Relaxed structures from a DFT study of a free-standing 1.09 nm thick (0001) film of TaSi2 (P6222); 5 atomic layers

They can include metastable forms, forms that only their symmetry keeps from distorting, and reference structures, such as a clean host or a free molecule. Many lattices were held, and may come from another functional.

A film (10 Si and 5 Ta atoms), relaxed in PBEsol:
15
Lattice="4.7827 0 0 2.3914 4.142 0 0 0 23.7" pbc="T T F"
Si 4.775 1.421 7.398
Si 2.399 2.721 7.398
Ta 2.391 0 7.559
Si 3.652 0.649 9.648
Si 3.522 3.493 9.648
Ta 1.196 2.071 9.671
Si 1.154 0.666 11.85
Ta 3.587 2.071 11.85
Si 6.02 3.476 11.85
Ta 2.391 0 14.029
Si 4.786 1.304 14.052
Si 2.388 2.838 14.052
Ta 1.196 2.071 16.141
Si 3.556 0.717 16.302
Si 3.618 3.425 16.302

A film (10 Si and 5 Ta atoms), relaxed in r2SCAN:
15
Lattice="4.7827 0 0 2.3914 4.142 0 0 0 23.7" pbc="T T F"
Si 4.793 1.442 7.381
Si 2.382 2.7 7.381
Ta 2.391 0 7.549
Si 3.657 0.645 9.639
Si 3.517 3.497 9.639
Ta 1.196 2.071 9.672
Si 1.145 0.661 11.85
Ta 3.587 2.071 11.85
Si 6.03 3.481 11.85
Ta 2.391 0 14.028
Si 4.786 1.297 14.061
Si 2.388 2.845 14.061
Ta 1.196 2.071 16.151
Si 3.529 0.712 16.319
Si 3.645 3.43 16.319
